{"compound": "antipolar orthorhombic (Pbca) HfO2 with Al on 3.12% of the cation sites and V on 3.12% of the cation sites", "system": "stress-free, one quasi-random Hf30AlVO64 cell", "method": "r²SCAN+rVV10", "effective coordination of O atoms": 3.4, "average length of bonds to O [Å]": 2.112}
{"compound": "polar Pca2₁ phase of HfO2 with 6.25 cat.% Al and 6.25 cat.% Ta", "system": "film constrained in plane to the (001) net of the polar phase, biaxially strained by -2%, own lowest-energy orientation, alloy modeled by one Hf28Al2Ta2O64 SQS", "method": "r²SCAN+rVV10", "effective coordination of O atoms": 3.3, "average length of bonds to O [Å]": 2.106}
{"compound": "tetragonal (P42/nmc) HfO2 with Al on 3.12% of the cation sites, Y on 3.12% of the cation sites and compensating vacancies on 1.56% of the O sites", "system": "stress-free, one quasi-random Hf30AlYO63 cell", "method": "r²SCAN+rVV10", "remark": "the tetragonal cell is distorted, and is tetragonal only on average", "effective coordination of O atoms": 3.2, "average length of bonds to O [Å]": 2.117}
{"compound": "aluminum and tungsten co-doped HfO2, monoclinic P21/c polymorph, 6.25% and 3.12% of cation sites respectively", "system": "zero external stress, random alloy modelled by one Hf29Al2WO64 SQS", "method": "r²SCAN+rVV10", "effective coordination of O atoms": 3.3, "average length of bonds to O [Å]": 2.102}
{"compound": "antipolar orthorhombic (Pbca) Hf0.5Zr0.5O2 doped with 12.5 cat.% Ho, charge-compensated by oxygen vacancies on 3.12% of the O sites", "system": "zero external stress, random alloy modelled by one Hf14Zr14Ho4O62 SQS", "method": "r²SCAN+rVV10", "effective coordination of O atoms": 3.4, "average length of bonds to O [Å]": 2.144}
{"compound": "Ti-doped t-Hf0.25Zr0.75O2 (P42/nmc, 6.25% Ti on cation sites)", "system": "zero external stress, random alloy modelled by one Zr23Hf7Ti2O64 SQS", "method": "r²SCAN+rVV10", "effective coordination of O atoms": 3.1, "average length of bonds to O [Å]": 2.123}
{"compound": "HfO2 in the antipolar Pbca structure, dual-substituted on the cation sublattice with 3.12% Si and 3.12% Ce", "system": "zero external stress, random alloy modelled by one Hf30SiCeO64 SQS", "method": "r²SCAN+rVV10", "effective coordination of O atoms": 3.3, "average length of bonds to O [Å]": 2.113}
{"compound": "tetragonal (P42/nmc) ZrO2 co-doped with 12.5 at.% La and 6.25 at.% W (cation basis)", "system": "zero external stress, random alloy modelled by one Zr26La4W2O64 SQS", "method": "r²SCAN+rVV10", "remark": "the tetragonal cell is distorted, and is tetragonal only on average", "effective coordination of O atoms": 3.0, "average length of bonds to O [Å]": 2.132}